Computed values

formula	case	theory	remark	shortest Ni-Si bond distance [Å]	largest bond length d(Ni–Si) [Å]	distance from Ni to the nearest C atom of the adsorbate [Å]	d_max(Ni–C) to the adsorbate [Å]
clean (010)-oriented NiSi surface (Pnma convention, b shorter than a and c)	surface Ni atom (bonded to 4 Si, and to 2 C of the adsorbate; 0.2 Å above the adsorbate-free surface's top heavy atom) beside adsorbed MgCp2 (with a ligand detached from its metal), θ = 0.89 nm⁻²	r2SCAN+rVV10	the thin slab distorts; the surface is metastable, as it has a lower form; partly dissociated, with a bond stretched by over 18%; at best metastable, as a reacted form is lower	2.24	2.34	2.20	2.34